Compound & Symmetry & Method & Heat of formation [eV atom⁻¹] \\
\hline
MnAs$_2$ & I4/mcm & r²SCAN & 0.03 \\